Calculated properties

Compound	Case	Method	Remark	Initial-state Zn 1s binding-energy shift (relative to its element's mean in the defect-free film) [eV]	Initial-state Zn 1s binding-energy shift (relative to the same atom without the defect) [eV]
glassy InGaZnO4	Zn atom (bonded to 4 O; to 5 O without the defect; 3.48 Å from the defect) at an O vacancy holding one H (charge +1; as H on metal; the missing O was bonded to 1 In, 1 Ga and 2 Zn; nearest metals Ga at 1.9 Å, Zn at 2.3 Å, Zn at 2.4 Å, In at 2.5 Å and Zn at 3.2 Å)	DFT (r2SCAN)	not checked against measurements; a learned potential made the glass; without the cell's charged background, about 0.2 eV higher per unit of positive charge; with the core hole its sign may differ	-0.02	0.11